Computed values

bare, distorted (100) surface of cubic TaN, B atom (bonded to 3 Cl, and to N of the surface) of intact adsorbed BCl3, at a coverage of 0.65/nm² / PBEsol ΔSCF on r2SCAN+rVV10 geometries (remark: not checked against measurements; the thin slab distorts; the surface is metastable, as it has a lower form; the slab is probably too thin, so it may be 0.4 eV off; a bond of the surface opens) / core-level B 1s binding-energy shift (relative to B bonded to 3 Cl in gaseous BCl3, after adding the adsorbate-free surface's work function) -3.50 eV
(0001) surface of β-Si3N4 with NH2 and NH coverages of 6.0 and 6.0 nm⁻², B atom (in BClH3N2; bonded to N and Cl, and to N of the surface) of the adsorbed product of the step N-BCl2* + N2H4 → N-BCl(NHNH2)* + HCl (earlier: BCl3 binds at N-H and loses Cl as HCl), at a coverage of 0.67/nm² / HSE06 ΔSCF on r2SCAN+rVV10 geometries (remark: not checked against measurements; the product may have lower forms) / core-level B 1s binding-energy shift (relative to B bonded to 3 Cl in gaseous BCl3) -4.89 eV
MgO, boron–nitrogen defect pair (B(Mg)–N(O)), charge -2, atom: B with 1 N at 1.34 Å and 4 Mg at 2.50 to 2.51 Å, part of the defect / PBEsol ΔSCF on r2SCAN geometries (remark: such values missed their lab check, which had only other elements) / core-level B 1s binding-energy shift (relative to B on Mg's site at charge +1) -6.07 eV
clean Ru(0001), B atom (bonded to 3 C, and to 3 Ru of the surface) of intact adsorbed BMe3, at a coverage of 0.99/nm² / PBEsol ΔSCF on r2SCAN+rVV10 geometries (remark: not checked against measurements) / core-level B 1s binding-energy shift (relative to B bonded to 3 C in gaseous BMe3, after adding the adsorbate-free surface's work function) -2.03 eV
h-BN [P63/mmc], vacancy of B next to interstitial H, at the measured lattice, charge -2, atom: B with 4 N at 1.53 to 1.64 Å, 3.0 Å from the defect / PBEsol ΔSCF on r2SCAN geometries (remark: such values missed their lab check, which had only other elements) / core-level B 1s binding-energy shift (relative to the perfect crystal) -1.52 eV
clean Pt(111), B atom (in BCl2; bonded to 2 Cl, and to 2 Pt of the surface) of the adsorbed product of the step BCl3 → BCl2* + Cl*, at a coverage of 0.94/nm² / RPBE ΔSCF on r2SCAN+rVV10 geometries (remark: not checked against measurements; the program warned about the relaxation's electronic state; the product may have lower forms) / core-level B 1s binding-energy shift (relative to B bonded to 3 Cl in gaseous BCl3, after adding the adsorbate-free surface's work function) -3.95 eV